Simulation summary

[r²SCAN] RbOsO3 (P63/mmc): mean Bader basin volume (Rb) = 26.1 Å³, mean Bader basin volume (Os) = 11.2 Å³, mean Bader basin volume (O) = 15.4 Å³
[r²SCAN] CuP4N7 (Pmn21): mean Bader basin volume (Cu) = 16.8 Å³, mean Bader basin volume (P) = 3.5 Å³, mean Bader basin volume (N) = 15.4 Å³